the bond scission of adsorbed CH2CH2NCH2 that gives C2H4* and CH2N* on the Al-terminated (10-11) surface of Ni2Al3 was studied in rev-vdW-DF2 (remark: not checked against measurements), where its surface reaction energy ΔE, each adsorbate in its own cell equals -0.80 eV.
The reaction Si-CH3 + CH3OH → Si-OCH3 + CH4 of one molecule with one Si-CH3 bond in porous organosilicate glass (SiCOH) with two methyl groups to three Si (modelled as Si27C18O45H54) (at one 1.84 Å bond picked for a low transition state, with the attacked Si bonded to 3 O and 1 C, and the leaving C to 3 H and 1 Si at angles of 111°, 111° and 112° to the bond) was studied in r2SCAN on r2SCAN+rVV10 geometries (remark: the same calculation in r2SCAN+rVV10 missed its lab check on reaction energies; the glass is a bond-switching model), where its reaction energy ΔE (from the isolated molecule and bare glass, byproduct released as gas, negative if favorable) equals -1.24 eV.
Within optB88-vdW//rev-vdW-DF2, scission of Al(CH3)3* into Al(CH3)2* and CH3* on Al-terminated θ CuAl2 (001), precovered with 2.2 1-(dimethylamino)-2-propanolate per nm² (1.83 nm² cell, dmap: 1-dimethylamino-2-propoxide) (remark: this method puts whole depositions too far uphill; the surface itself rearranges) is found to have a surface reaction energy ΔE, each adsorbate in its own cell of 0.19 eV.
Al(CH3)Br* → AlBr* + CH3* on aluminum-terminated D0₂₃-phase ZrAl3(110) was studied in optB88-vdW//rev-vdW-DF2 (remark: this method puts whole depositions too far uphill), where its surface reaction energy ΔE, each adsorbate in its own cell equals 0.42 eV.
Within optB88-vdW//rev-vdW-DF2, the reaction W(C6H6)* + O* → W(cyclo[CCHCHCHCHCH])* + OH* on W(110) (remark: this method puts whole depositions too far uphill; an adsorbate's ring lies on the surface, and has nearly left its metal) is found to have a surface reaction energy ΔE, each adsorbate in its own cell of 0.74 eV.
The reaction Ge-Ge + HCl → Ge-Cl + H-Ge of one molecule with one Ge-Ge bond in GeSe (amorphous) (one bond of length 2.59 Å picked for a low product, attacked Ge linked to 2 Se and 1 Ge, leaving Ge linked to 3 Se and 1 Ge making 107°, 116° and 122° with the bond) was studied in r2SCAN on r2SCAN+rVV10 geometries (remark: the same calculation in r2SCAN+rVV10 missed its lab check on reaction energies; a learned potential made the glass; the molecule splits at another bond first), where its reaction energy relative to the gas-phase molecule and the pristine glass (negative = exothermic) equals -0.16 eV.
Within RPBE//rev-vdW-DF2, dissociation of adsorbed CH2OH into CHOH* and H* on Al-terminated NiAl(100) (remark: not checked against measurements) is found to have a surface reaction energy ΔE, each adsorbate in its own cell of 0.36 eV.
The etch step (*N)3SiF + HF(g) + H2O(g) → (*N)2SiF2 + *NH + H2O(g) (HF breaking the Si-N back bond, with H2O as the proton's relay) on (10-10) face of beta-Si3N4 carrying 4.5 NH2 and 4.5 NH groups per square nanometer (1.32 nm² surface cell) was studied in HSE06-D3(BJ)//r2SCAN+rVV10 (remark: not checked against measurements), where its overall reaction energy (isolated reactants to isolated products) equals -0.27 eV and its ΔE_rxn (separated reactants → separated products, best site found) equals -0.49 eV.
Within RPBE//rev-vdW-DF2, CH3CH(CH3)N* → CH3CH(CH2)N* + H* on Co/Si-terminated CoSi2(110) (remark: not checked against measurements) is found to have a surface reaction energy ΔE, each adsorbate in its own cell of 0.69 eV.
CH3OH* dissociation to CH2OH* + H* on O/Mo(110) with 10.7 O atoms/nm² (surface cell area 1.12 nm²) was studied in optB88-vdW//rev-vdW-DF2 (remark: not checked against measurements; the layer rearranges into a lower form than its reference; the layer has a lower arrangement that the search missed), where its surface reaction energy ΔE, each adsorbate in its own cell equals 0.25 eV.
The reaction CH3* + H* → CH4(g) (recombinative desorption) at two top atoms that face each other across a trough (Ge-CH3 and Sn-H) on otherwise H-passivated Ge(110) surface (1.36 nm² surface cell) was studied in RPBE//r2SCAN+rVV10 (remark: not checked against measurements), where its energy of reaction to the separated products equals 0.10 eV, its surface reaction energy excluding product desorption equals 0.21 eV and its product desorption energy equals -0.11 eV.
The reaction Co(CO)3(NO) → Co(CO)2(NO)* + CO (neutral ligand's displacement) on hydroxylated monoclinic HfO2(-111) with 2.3 terminal and 2.3 bridging OH/nm² (1.31 nm² surface cell) was studied in r2SCAN+rVV10 (remark: not checked against measurements), where its reaction energy ΔE, separated reactants → separated products equals 0.31 eV, its reaction energy ΔE, separated reactants → adsorbed products (before desorption) equals -0.04 eV and its product desorption energy equals 0.35 eV.
HI* → H* + I* on mixed Al/Co-terminated CoAl(110), I-precovered at 3.3 per nm² (surface cell area 0.91 nm²) was studied in optB88-vdW//rev-vdW-DF2 (remark: not checked against measurements), where its surface reaction energy ΔE, each adsorbate in its own cell equals -2.39 eV.
The ligand transfer O* + SiF4 → O-SiF3* + F*, which hands F to a top Y atom (originally bonded to 5 O) on clean bixbyite Y2O3(111) (1.94 nm² surface cell) was studied in RPBE//r2SCAN+rVV10 (remark: not checked against measurements; the ligand ends on another atom), where its reaction energy relative to the separated reactants equals -2.01 eV.
Within RPBE//rev-vdW-DF2, the reaction HCOOH* → HCO* + OH* on Ru(0001) precovered with 1.9 chd per nm² (1.59 nm² cell, chd: 1,3-cyclohexadiene) (remark: not checked against measurements; an adsorbed state may be short-lived) is found to have a surface reaction energy ΔE, each adsorbate in its own cell of -0.32 eV.
Within RPBE//r2SCAN+rVV10, the ligand transfer F* + AlCl2(CH3) → Cl* + AlFCl(CH3), which hands Cl to a top Al atom (originally bonded to 3 O and 3 F) on fluorinated α-Al2O3(0001), with 15.3 F per nm² (1.37 nm² cell) (remark: not checked against measurements; a surface atom is also pulled from its site) is found to have a reaction energy before product desorption, relative to the separated reactants of 1.02 eV.
The reaction SiH2Cl* → SiH2* + Cl* (further dissociation; following SiH2Cl2 → SiH2Cl* + Cl*; the grafted Si is bonded to one Pt of the surface) on bare Pt(111) (1.07 nm² cell) was studied in rev-vdW-DF2//r2SCAN+rVV10 (remark: not checked against measurements; its electronic state is in doubt), where its reaction energy equals 0.12 eV and its reaction energy for forming the product at the most favorable site found equals 0.09 eV.
Within r2SCAN+rVV10//rev-vdW-DF2, the reaction CH3* → CH2* + H* on Rh(211) precovered with 7.5 CH3 per nm² (1.07 nm² cell) (remark: not checked against measurements; an adsorbed state may be short-lived; the slab's lower magnetic state isn't used) is found to have a surface reaction energy ΔE, each adsorbate in its own cell of -0.29 eV.
Within RPBE//rev-vdW-DF2, the reaction Al(iPr-amd)I2* → AlI2* + iPr-amd* on Al/Cu-terminated η2-CuAl(001) (axes b < c < a) (iPr-amd: N,N'-diisopropylacetamidinate) (remark: this method puts whole depositions too far uphill) is found to have a surface reaction energy ΔE, each adsorbate in its own cell of -0.29 eV.
Within rev-vdW-DF2, the elementary reaction AlH2(Cp)* → AlH(Cp)* + H* at the Al/Ru-terminated (110) face of RuAl (remark: this method puts whole depositions too far uphill; an adsorbate's ring lies on the surface, and has nearly left its metal) is found to have a surface reaction energy ΔE, each adsorbate in its own cell of 0.07 eV.
The reaction SiH4(g) + NH2* → NH(SiH3)* + H2(g) (exchange with a surface group; the two bonds swap partners) at a surface Al atom on otherwise clean AlN(10-10) surface (H bonded to a neighbouring N, A = 1.23 nm² per cell) was studied in rev-vdW-DF2//r2SCAN+rVV10 (remark: not checked against measurements; other bonds change too), where its reaction energy ΔE, separated reactants → separated products equals -0.82 eV, its reaction energy ΔE, separated reactants → adsorbed products (before desorption) equals -1.02 eV and its product desorption energy equals 0.20 eV.
The etch step (*N)(*O)2Si(NH2) + HF(g) → (*O)2SiF(NH2) + *NH (HF breaking the Si-N back bond) on amorphous Si2N2O with 1.7 NH2, 3.4 OH and 3.4 NH per nm² (at the Si that starts bonded to O at 1.63, O at 1.64, N at 1.71 and N at 1.72 Å, whose 1.72 Å bond breaks, 1.18 nm² cell) was studied in rev-vdW-DF2//r2SCAN+rVV10 (remark: not checked against measurements; its edge-sharing tetrahedra may be unusually reactive; one patch of a glass that a learned potential made; one site of one small amorphous model; the surface is metastable, as it has a lower form), where its product energy relative to the separated reactants equals -0.50 eV.
The etch step (*Ge)SiHF2 → *GeF + SiHF(g) (SiHF leaving) on H-terminated Ge(111) (one H per surface Ge atom) (1.25 nm² surface cell) was studied in r2SCAN+rVV10 (remark: this method missed its lab check on desorption), where its ΔEr (final state: separated products) equals 3.69 eV.
Within optB88-vdW//rev-vdW-DF2, the reaction CH2CHCO* → CHCHCO* + H* on Ni(111) (remark: not checked against measurements) is found to have a surface reaction energy ΔE, each adsorbate in its own cell of -0.13 eV.